DFT results

Compound & Space group & Method & Remark & Enthalpy of mixing ΔH_mix from the P-4m2 end members Zr5Pt3 and Zr5Ni3 [meV per atom] \\
\hline
Zr5Ni2Pt & P-4m2 & PBEsol & doubtful: the cell and its end members may not have kept one structure & -0.650 \\